Al₄FeY₂Ge₂ (I4/mmm, tetragonal) / DFT (r2SCAN) / magnitude of the Al quadrupole coupling constant 13.9 MHz / highest nuclear quadrupole resonance frequency of aluminum 3.71 MHz / electric field gradient Vzz at Ge 2.74 ×10²¹ V/m² / quadrupole asymmetry parameter for germanium 0.02 / magnitude of the Ge quadrupole coupling constant 13.0 MHz / highest nuclear quadrupole resonance frequency of germanium 2.17 MHz
TiAl₂Ca₃Si₃O₁₃F₂ (P1̄, triclinic) / DFT (r2SCAN) / number of electrons in occupied 2p states per O atom 5.2 / VBM-referenced center of mass of the occupied O 2p partial DOS -2.23 eV / number of electrons in occupied 2p states per F atom 5.7 / VBM-referenced center of mass of the occupied F 2p partial DOS -5.20 eV
NiAs-type TiSb / DFT (r2SCAN) / volume-specific absorption cross-section σ_abs/V of a small sphere in H₂O (400–700 nm) 13 μm²/μm³ / volume-specific absorption cross-section σ_abs/V of a small sphere in H₂O (700–1350 nm) 5.6 μm²/μm³
Pd6AuZn (P4/mmm) / DFT (r2SCAN) / Im ε_inter at ħω = 3 eV 9.0 / Im ε_inter at ħω = 5 eV 5.2
Ti₃Bi₄O₁₂ (C2/m, monoclinic) / r2SCAN shifted to the HSE06 gap / refractive index n for 589 nm light polarised at 46° to the c axis 2.39 / nb(589 nm) 2.50 / refractive index at 589 nm for light polarized at 39° to a 2.52 [experiment: Ti3Bi4O12 (phase not stated): refractive index = 2.6725 (at 589 nm)]
Mn₇Zr₆ (C2/m, monoclinic) / DFT (r2SCAN) / smallest manganese–manganese separation d_min 2.59 angstrom / smallest zirconium–zirconium separation d_min 2.83 angstrom
RhCuO₃ (Cmmm, orthorhombic) / DFT (r2SCAN) / average volume per atom 10.4 Å3/atom
SnAg₄Mg₂ (Immm, orthorhombic), Sn-119 Mossbauer data / DFT (r2SCAN) / tin isomer shift referenced to SnO₂ or CaSnO₃ 2.18 mm/s / quadrupole splitting ΔEQ of Sn -1.47 mm/s / electric field gradient Vzz at Sn 17.0 ×10²¹ V/m² / quadrupole asymmetry parameter for tin 0.51
NiAu2Sn4 (R-3m) / DFT (r2SCAN) / hyperbolic window width 0.00 eV / average interband dielectric loss factor ε″ over the 800–2500 nm band 51
AuPd₆Zr (P4/mmm, tetragonal) / DFT (r2SCAN) / number of electrons in occupied 4d states per Zr atom 2.7 / normalized first moment of the occupied Zr 4d projected density of states about EF -3.01 eV / number of electrons in occupied 4d states per Pd atom 9.3 / normalized first moment of the occupied Pd 4d projected density of states about EF -2.60 eV / number of electrons in occupied 5d states per Au atom 9.7 / normalized first moment of the occupied Au 5d projected density of states about EF -4.11 eV
Al₂₀Cr₂Gd (Fd3̄m, cubic) / DFT (r2SCAN) / shear modulus μ 59.4 GPa / Young's modulus (Y) 147 GPa / Poisson's ratio σ 0.24 / mass density 3.60 g/cm3 / K 92.3 GPa / universal anisotropic index 0.02
Al₂Ca₃ (C2/c, monoclinic) / DFT (r2SCAN) (remark: metallic, and in good metals electrons carry most of the heat) / B/G ratio 1.80 / longitudinal sound velocity vL 5.46 km s⁻¹ / S-wave velocity VS 3.08 km s⁻¹ / average acoustic velocity 3.43 km s⁻¹ / Debye temperature θD 332 K / κph,min 0.68 W/mK